Simulation summary

Compound  Symmetry  Theory  Remark  net magnetic moment μ [μB per atom]
tetragonal Mo5W2TaGe4Si12  P4/mmm  r2SCAN  -  0.0
RhAu2Hg2Cd3  C2/m  PBEsol  -  0.0
rhombohedral VS2 (vanadium disulfide)  R3  r2SCAN+rVV10  the magnetic order is undecided  0.1
tetragonal Ti-V-Re-Hg compound TiV2ReHg2  P4/nmm  r2SCAN  -  0.0
tetragonal Mg2CdZn2Te5 (magnesium cadmium zinc telluride)  I-4m2  r2SCAN+rVV10  -  0.0
tetragonal CsTb3Cu8Ge8 (cesium terbium copper germanide)  P4/mmm  r2SCAN  4f moments left out  0.0
monoclinic MgCdBe2S4 (magnesium cadmium beryllium sulfide)  Pc  r2SCAN+rVV10  -  0.0
SiS2  Pna21  r2SCAN+rVV10  -  0.0